DFT results

| Formula | Symmetry | System | Theory | Remark | Result |
|---|---|---|---|---|---|
| BaMgInSn2 | I-4m2 | - | PBEsol | without LO-TO splitting | highest Γ-point phonon frequency 199 1/cm |
| W4VN5 | P-6m2 | - | HSE06 | - | E_f -0.3 eV/atom |
| MnPd2Pb | Fm-3m | on the lattice of MnPd2Sn | r2SCAN | without LO-TO splitting | highest Γ-point phonon frequency 178 1/cm |
| RhNiCu2 | Pmm2 | - | PET-OMat-S (machine-learned potential) | - | ω_max(Γ) of the simulation cell 264.9 1/cm |